First-principles data

Within DFT-PBEsol, the band of the O-H stretch of OH bonded to Hf (the lower in wavenumber of 2 such; one mode per cell) at the reacting site after the step Hf-O-H* + SiH(NMe2)3 → Hf-O-SiH(NMe2)2* + HNMe2 (earlier: HfCl4 binds at O-H and loses Cl as HCl, then H2O replaces the grafted group's Cl with OH, releasing HCl (three times)) on low-cristobalite SiO2(101) (single-silanol coverage: 4.9 nm⁻²) (simulation cell of 1.6 nm²) (remark: such values missed their lab check in r2SCAN+rVV10; the product may have lower forms) is found to have a harm. freq. of 3716 cm-1.